{"compound": "PbHg3ZnTe5", "space_group": "R3m", "method": "SOGGA11", "formation energy per atom [eV per atom]": -0.29}
{"compound": "AlTi", "space_group": "Cm", "method": "LDA", "remark": "doubtful: it includes the strain energy of another functional's geometry", "formation energy per atom [eV per atom]": -0.31, "experiment": "AlTi (P4/mmm): formation enthalpy = -75 kJ/mol"}
{"compound": "WMo5Pt2", "space_group": "P-4m2", "method": "PET-OMat-S (machine-learned potential)", "formation energy per atom [eV per atom]": -0.10}
{"compound": "Al₂Sc₃Zn", "space_group": "P4/mmm", "method": "rSCAN", "remark": "doubtful: it includes the strain energy of another functional's geometry", "formation energy per atom [eV per atom]": -0.48}
{"compound": "Ca₃F₂N₂Sr", "space_group": "R3̄m", "method": "r2SCAN", "formation energy per atom [eV per atom]": -2.19}
{"compound": "InSTi₂", "space_group": "R3m", "method": "r²SCAN+SOC", "formation energy per atom [eV per atom]": -0.90}
{"compound": "GeKSb", "space_group": "R3m", "method": "PET-OMat-S (machine-learned potential)", "formation energy per atom [eV per atom]": -0.27}
{"compound": "ordered Na₀.₅Li₀.₅O", "space_group": "P6₃/mmc", "method": "r2SCAN", "formation energy per atom [eV per atom]": -1.39}
{"compound": "Hf3S5Te", "space_group": "R3", "method": "LDA", "remark": "doubtful: it includes the strain energy of another functional's geometry", "formation energy per atom [eV per atom]": -1.53}
{"compound": "ReV₂", "space_group": "P3̄m1", "method": "TM", "formation energy per atom [eV per atom]": -0.33}
{"compound": "HfBC", "space_group": "P63/mmc", "method": "PBEsol", "formation energy per atom [eV per atom]": -0.37}
{"compound": "F₆InTa", "space_group": "Fm3̄m", "method": "r2SCAN", "formation energy per atom [eV per atom]": -3.10}
{"compound": "Ag2WTe4", "space_group": "I-42m", "method": "PET-OMat-S (machine-learned potential)", "remark": "doubtful: it includes the strain energy of another functional's geometry", "formation energy per atom [eV per atom]": 0.00}
{"compound": "Hf₂Rh₃Sc", "space_group": "P4/mmm", "method": "TM", "formation energy per atom [eV per atom]": -0.88}
{"compound": "Cd2SnO4", "space_group": "Pbam", "method": "LAK", "remark": "doubtful: it includes the strain energy of another functional's geometry", "formation energy per atom [eV per atom]": -1.67}
{"compound": "HfO₆TaY", "space_group": "P4₂nm", "method": "TM", "remark": "doubtful: it includes the strain energy of another functional's geometry", "formation energy per atom [eV per atom]": -3.36}
{"compound": "AgAu₂Nb", "space_group": "P4/mmm", "method": "mBEEF", "formation energy per atom [eV per atom]": -0.17}
{"compound": "Cu2HgGeSe2Te2", "space_group": "Fmm2", "method": "LDA", "remark": "doubtful: it includes the strain energy of another functional's geometry", "formation energy per atom [eV per atom]": -0.13}
{"compound": "Hf₂PdSe₃Te₃", "space_group": "R3", "method": "MS-PBEl", "remark": "doubtful: it includes the strain energy of another functional's geometry", "formation energy per atom [eV per atom]": -0.80}
{"compound": "Ni₂RuW", "space_group": "P4/mmm", "method": "r2SCAN", "formation energy per atom [eV per atom]": -0.01}
{"compound": "Al₃GaTa₆Zn₂", "space_group": "C2", "method": "BEEF-vdW", "formation energy per atom [eV per atom]": -0.14}
{"compound": "Sr4OSe3", "space_group": "P4/mmm", "method": "r2SCAN", "formation energy per atom [eV per atom]": -2.35}
{"compound": "Ti4CuGaN2", "space_group": "P-6m2", "method": "rev-vdW-DF2", "remark": "doubtful: it includes the strain energy of another functional's geometry", "formation energy per atom [eV per atom]": -1.19}
{"compound": "Co₂InTi", "space_group": "Fm3̄m", "method": "OFR2", "formation energy per atom [eV per atom]": -0.30}